First-principles data

the transition state of the gas-phase oxidative addition Ru(chd)(CO)2 + H2S → RuH(chd)(SH)(CO)2 (singlet path; chd: 1,3-cyclohexadiene) was studied in ωB97X-D3(BJ), where its S-H distance (breaking bond) equals 1.81 Å, its bond order (Mayer) of the S–H bond undergoing cleavage equals 0.32, its length of the forming Ru–S bond equals 2.45 Å, its Mayer bond order of the forming Ru-S bond equals 0.74, its length of the forming Ru–H bond equals 1.62 Å and its Mayer bond order of the forming Ru-H bond equals 0.57.
Within ωB97X-D3(BJ), Rh(C₂H₄)₂(acac) + H₂S → RhH(C₂H₄)₂(acac)(SH) (gas phase, oxidative addition) (acac: acetylacetonate) is found to have a sulfur–hydrogen distance across the broken bond in the product of 2.70 Å, a S–H Mayer bond order in the product (broken bond) of 0.00, a r(Rh–S) for the bond formed in the product of 2.30 Å, a Mayer bond index for the Rh-S bond formed in the product of 1.03, a r(Rh–H) for the bond formed in the product of 1.54 Å and a Mayer bond index for the Rh-H bond formed in the product of 0.75.
the gas-phase reaction of Ni(CO)₃ with H₂S giving the oxidative-addition product NiH(SH)(CO)₃ was studied in ωB97X-D3(BJ) (remark: a species has a lower, rearranged form), where its sulfur–hydrogen distance across the broken bond in the product equals 3.71 Å, its S–H Mayer bond order in the product (broken bond) equals 0.07, its r(Ni–S) for the bond formed in the product equals 2.25 Å, its Mayer bond index for the Ni-S bond formed in the product equals 0.87, its r(Ni–H) for the bond formed in the product equals 1.45 Å and its Mayer bond index for the Ni-H bond formed in the product equals 0.76.